Calculated properties

Calculations on Ag1 F6 Rh1 Tl1 (P312, no. 149) with r2SCAN yield a V_zz(F) of 15.3 ×10²¹ V/m² and an EFG asymmetry parameter η at the F site of 0.52. Calculations on NaZn2BO4 (I-42m) with r2SCAN yield a V_zz(Na) of 1.74 ×10²¹ V/m², an EFG asymmetry parameter η at the Na site of 0.00, an absolute value of eQV_zz/h at the sodium nucleus of 4.37 MHz, a position of the highest-frequency peak in the sodium NQR spectrum of 2.18 MHz, a V_zz(Zn) of 5.63 ×10²¹ V/m² and an EFG asymmetry parameter η at the Zn site of 0.00. Calculations on Ag1 Ga1 Se4 Si1 (I-4, no. 82) with r2SCAN+rVV10 yield a V_zz(Si) of 0.90 ×10²¹ V/m², an EFG asymmetry parameter η at the Si site of 0.00, a V_zz(Se) of -24.3 ×10²¹ V/m² and an EFG asymmetry parameter η at the Se site of 0.85. With r2SCAN+rVV10, we obtain for C₆H₈N₄S (C2/c, no. 15) a V_zz(S) of 21.3 ×10²¹ V/m², an EFG asymmetry parameter η at the S site of 0.65, an absolute value of eQV_zz/h at the sulfur nucleus of 35.8 MHz and a position of the highest-frequency peak in the sulfur NQR spectrum of 19.1 MHz. With r2SCAN, we obtain for C5 Ca4 Co2 Ni1 (C2/m, no. 12) a V_zz(Co) of -11.5 ×10²¹ V/m², an EFG asymmetry parameter η at the Co site of 0.06, an absolute value of eQV_zz/h at the cobalt nucleus of 117 MHz, a position of the highest-frequency peak in the cobalt NQR spectrum of 25.0 MHz, a V_zz(Ni) of 6.16 ×10²¹ V/m² and an EFG asymmetry parameter η at the Ni site of 0.13. Calculations on B10 Ce2 Ni1 (Pbam, no. 55) with r2SCAN yield a V_zz(Ni) of 3.83 ×10²¹ V/m², an EFG asymmetry parameter η at the Ni site of 0.95, an absolute value of eQV_zz/h at the nickel nucleus of 15.0 MHz and a position of the highest-frequency peak in the nickel NQR spectrum of 8.56 MHz. Calculations on Bi1 Ga1 La2 (Cmcm, no. 63) with r2SCAN+rVV10 yield a V_zz(Ga) of -6.69 ×10²¹ V/m², an EFG asymmetry parameter η at the Ga site of 0.40, an absolute value of eQV_zz/h at the gallium nucleus of 27.7 MHz, a position of the highest-frequency peak in the gallium NQR spectrum of 14.2 MHz, a V_zz(Bi) of -0.18 ×10²¹ V/m² and an EFG asymmetry parameter η at the Bi site of 0.61. With r2SCAN, we obtain for Al5 Mg1 Pt6 (C2/m, no. 12) a V_zz(Mg) of -0.38 ×10²¹ V/m², an EFG asymmetry parameter η at the Mg site of 0.33, an absolute value of eQV_zz/h at the magnesium nucleus of 1.83 MHz and a position of the highest-frequency peak in the magnesium NQR spectrum of 0.539 MHz. Calculations on B6 Ba2 O12 Pb1 (R-3, no. 148) with r2SCAN yield a V_zz(B) of 2.56 ×10²¹ V/m², an EFG asymmetry parameter η at the B site of 0.62, an absolute value of eQV_zz/h at the boron nucleus of 2.51 MHz and a position of the highest-frequency peak in the boron NQR spectrum of 1.33 MHz. Calculations on magnesite (MgCO₃) with r2SCAN yield a V_zz(O) of 12.5 ×10²¹ V/m², an EFG asymmetry parameter η at the O site of 0.92, an absolute value of eQV_zz/h at the oxygen nucleus of 7.74 MHz and a position of the highest-frequency peak in the oxygen NQR spectrum of 2.08 MHz. Calculations on B6 Ba2 Cd1 O12 (R-3, no. 148) with r2SCAN yield a V_zz(B) of 2.57 ×10²¹ V/m², an EFG asymmetry parameter η at the B site of 0.64, an absolute value of eQV_zz/h at the boron nucleus of 2.52 MHz and a position of the highest-frequency peak in the boron NQR spectrum of 1.34 MHz. With r2SCAN, we obtain for C1 Te1 Zr2 (R3m, no. 160) a V_zz(C) of 0.05 ×10²¹ V/m², an EFG asymmetry parameter η at the C site of 0.00, a V_zz(Te) of 9.28 ×10²¹ V/m² and an EFG asymmetry parameter η at the Te site of 0.00.